Crystal, Symmetry, Case, Theory, E_ads of NH3 (r2SCAN) [eV]
Zr4In2GaN2, P3m1, "(0001) surface, slab: large", r2SCAN, -0.74